Computed values

- cubic BaSrAgBi [F-43m, No. 216]: PBEsol (remark: without LO-TO splitting) ω_max(Γ) 100 1/cm
- Ag2AuSbTe4 [I-42m]: PBEsol lowest zone-center optical phonon frequency (negative if imaginary) 27.32 1/cm
- monoclinic Tl2SnMg2Te4 [C2/m, No. 12]: r2SCAN direction-averaged hole mass m_h (harmonic mean) 0.311 mₑ
- rhombohedral ordered In2Si0.5Ge1.5O7 [R-3m, No. 166]: r²SCAN+D3(BJ)-ATM atomic volume 10.2 Å³/atom